DFT results

When SrPd2SiP in I4mm is calculated with DFT-r2SCAN, the ρ is 6.643 g/cc, the mean nearest-neighbour distance is 2.554 angstrom, the lattice parameter along the a axis is 4.260 angstrom, the c lattice constant is 9.904 angstrom and the mean bond length between the Si site and its 5 nearest neighbours is 2.439 angstrom.

When triclinic CHfTa in P-1, No. 2 is calculated with DFT-PBEsol, the ρ is 14.02 g/cc and the average distance from Hf to its 3 nearest neighbors is 2.275 angstrom.

We ran DFT-PBEsol on monoclinic Au2GeS2Se2Sr in C2, No. 5 and found that its ρ is 6.470 g/cc, its mean nearest-neighbour distance is 2.394 angstrom, its lattice parameter along the a axis is 9.830 angstrom, its b-axis lattice constant is 8.192 angstrom, its c lattice constant is 6.458 angstrom and its conventional unit-cell parameter β is 130.0 deg.

When Co4N in Pm-3m (+1.6% biaxial strain in the (001) plane) is calculated with DFT-r2SCAN, the ρ is 7.981 g/cc, the mean nearest-neighbour distance is 2.012 angstrom, the minimum first-shell distance around Co is 1.834 angstrom, the longest Co bond length in the first coordination shell is 2.661 angstrom and the lattice strain Δd/d_0 of the (001) planes is -0.956 %.

We ran DFT-r2SCAN on cubic HfIrMgRh in F-43m, No. 216 and found that its ρ is 12.98 g/cc, its mean nearest-neighbour distance is 2.745 angstrom, its lattice parameter along the a axis is 6.340 angstrom and its mean bond length between the Hf site and its 8 nearest neighbours is 2.745 angstrom.

When orthorhombic GeLiNi2 in Immm, No. 71 is calculated with DFT-r2SCAN, the ρ is 7.382 g/cc, the mean nearest-neighbour distance is 2.431 angstrom and the average distance from Ni to its 8 nearest neighbors is 2.432 angstrom.

As measured, In2S3 (I41/amd) has a density of 4.63 g/cm³. We ran DFT-HSE06 on monoclinic diindium trisulfide in C2/m, No. 12 and found that its ρ is 4.657 g/cc, its mean nearest-neighbour distance is 2.566 angstrom, its lattice parameter along the a axis is 6.573 angstrom, its b-axis lattice constant is 11.39 angstrom, its c lattice constant is 6.600 angstrom and its conventional unit-cell parameter β is 109.8 deg.

We ran DFT-r2SCAN on cubic NiPRh in F-43m, No. 216 and found that its ρ is 8.275 g/cc, its mean nearest-neighbour distance is 2.324 angstrom, its lattice parameter along the a axis is 5.367 angstrom and its mean bond length between the Rh site and its 4 nearest neighbours is 2.324 angstrom.

When InAl3P2Bi2 in Amm2 is calculated with DFT-r2SCAN, the ρ is 5.178 g/cc, the mean nearest-neighbour distance is 2.524 angstrom, the lattice parameter along the a axis is 4.252 angstrom, the b-axis lattice constant is 8.419 angstrom, the c lattice constant is 12.11 angstrom and the average distance from Al to its 4 nearest neighbors is 2.579 angstrom.

When monoclinic S2Sb in C2/m, No. 12 is calculated with r²SCAN+D3(BJ), the ρ is 4.108 g/cc, the mean nearest-neighbour distance is 2.327 angstrom, the lattice parameter along the a axis is 10.88 angstrom, the b-axis lattice constant is 3.882 angstrom, the c lattice constant is 7.677 angstrom and the conventional unit-cell parameter β is 112.1 deg.

When Mg3InSc4Ni2 in Amm2 is calculated with DFT-r2SCAN, the ρ is 4.061 g/cc, the mean nearest-neighbour distance is 2.812 angstrom, the lattice parameter along the a axis is 4.528 angstrom, the b-axis lattice constant is 4.540 angstrom, the c lattice constant is 19.29 angstrom and the average distance from Mg to its 12 nearest neighbors is 3.170 angstrom.

When triclinic Hg4S3Se5Zn4 in P1, No. 1 is calculated with DFT-r2SCAN, the ρ is 6.566 g/cc, the mean nearest-neighbour distance is 2.429 angstrom, the lattice parameter along the a axis is 6.721 angstrom, the b-axis lattice constant is 7.119 angstrom, the c lattice constant is 8.219 angstrom and the average distance from S to its 4 nearest neighbors is 2.458 angstrom.

We ran DFT-r2SCAN on cubic CuIn2 in Fm-3m, No. 225 and found that its ρ is 7.789 g/cc, its mean nearest-neighbour distance is 2.728 angstrom, its lattice parameter along the a axis is 6.300 angstrom and its mean bond length between the Cu site and its 8 nearest neighbours is 2.728 angstrom.

We ran DFT-PBEsol on hexagonal Au3InSn2 in P-6m2, No. 187 and found that its ρ is 11.85 g/cc, its mean nearest-neighbour distance is 2.884 angstrom, its lattice parameter along the a axis is 3.338 angstrom, its c lattice constant is 13.69 angstrom and its mean bond length between the Sn site and its 12 nearest neighbours is 3.221 angstrom.

When Ag2ZnSiS2Se2 in Fmm2 is calculated with DFT-r2SCAN, the ρ is 4.921 g/cc, the mean nearest-neighbour distance is 2.311 angstrom, the lattice parameter along the a axis is 7.535 angstrom, the b-axis lattice constant is 7.776 angstrom, the c lattice constant is 12.24 angstrom and the mean bond length between the Si site and its 4 nearest neighbours is 2.219 angstrom.

We ran DFT-r2SCAN on tetragonal AlCuPd2 in P4/mmm, No. 123 and found that its ρ is 9.275 g/cc, its mean nearest-neighbour distance is 2.627 angstrom, its lattice parameter along the a axis is 3.981 angstrom, its c lattice constant is 3.427 angstrom and its mean bond length between the Pd site and its 12 nearest neighbours is 2.689 angstrom.